compound, space group, case, functional, remark, energy of formation [eV]
Sc6ZnSe5, "C2/m, No. 12", "neutral Se monovacancy (site 1 of 3), relative to the pure elements, supercell of 36 atoms", HSE06 hybrid DFT, doubtful: it includes the strain energy of another functional's geometry, 4.36
MgPd4In3, "I4/mmm, No. 139", "neutral Pd-on-Mg antisite defect, relative to the pure elements, supercell of 32 atoms", MS-B86bl, doubtful: it includes the strain energy of another functional's geometry, 1.07
Cd2OS, "Pnma, No. 62", "neutral interstitial Cd, relative to the pure elements, supercell of 32 atoms", HSE06 hybrid DFT, doubtful: it includes the strain energy of another functional's geometry, 2.37
Ag2SnGeBr6, "R3, No. 146", "neutral Ge monovacancy, relative to the pure elements, supercell of 40 atoms", r2SCAN meta-GGA, -, 1.30
ordered In0.75Ga0.25Se, "P1, No. 1", "neutral In-on-Ga antisite defect (site 1 of 2), relative to the pure elements, supercell of 32 atoms", r2SCAN+D3(BJ), -, -0.07
Ni7Ge4, "P-6m2, No. 187", "neutral Ge monovacancy (10-fold site), 33-atom supercell, Ni-rich conditions", SevenNet-l3i5 (machine-learned potential), -, 0.31
Rh5Ge7, "I4mm, No. 107", "neutral Rh monovacancy (5-fold site), 36-atom supercell, Ge-rich conditions", optB88-vdW, doubtful: it includes the strain energy of another functional's geometry, 1.49
Mn3Fe3Ni, R3m, "neutral Fe vacancy (next to 6 Fe, 5 Mn and 3 Ni), 28-atom cell, from the pure elements", SevenNet-l3i5 (machine-learned potential), -, 1.37
ordered Sn0.3125Ge0.6875, "P-4m2, No. 115", "neutral Sn monovacancy (site 3 of 3), 32-atom supercell, Sn-rich conditions", DFT (PBEsol), doubtful, 1.52
Sn3Si4, "C2/m, No. 12", "neutral Si monovacancy (site 2 of 4), 42-atom supercell, Sn-rich conditions", PET-OMat-S (machine-learned potential), -, 1.82
Ga6PAs4Sb, "Cm, No. 8", "neutral As monovacancy (site 4 of 4), relative to the pure elements, supercell of 36 atoms", HSE06 hybrid DFT, doubtful: it includes the strain energy of another functional's geometry, 3.36
BaZn2Al, "R-3m, No. 166", "neutral Zn-on-Al antisite defect, relative to the pure elements, supercell of 32 atoms", HSE06 hybrid DFT, doubtful: it includes the strain energy of another functional's geometry, -0.03
Ir3Ni7, "C2/m, No. 12", "neutral Ni monovacancy (site 2 of 4), 30-atom supercell, Ir-rich conditions", mBEEF, doubtful: it includes the strain energy of another functional's geometry, 1.97
MgRh2Ni, I-4m2, "neutral Mg-on-Rh antisite (site 1 of 2), 32-atom cell, from the pure elements", OFR2, doubtful: it includes the strain energy of another functional's geometry, -0.31
VTe4, "Cccm, No. 66", "neutral Te monovacancy, 30-atom supercell, V-rich conditions", SCAN+rVV10, doubtful: it includes the strain energy of another functional's geometry, -0.70
Sr2IrCu3Ga4, "P-4m2, No. 115", "neutral Xe in an interstitial position, relative to the pure elements, supercell of 30 atoms", N12, doubtful: it includes the strain energy of another functional's geometry, 5.34